DFT results

DFT (r2SCAN) run on PdSe2 (space group Pa-3), +1.5% biaxial strain in the (001) plane finished: strain energy E_s = 2.092 meV atom⁻¹, mean in-plane stress σ_∥ (positive = tensile) = 0.889 GPa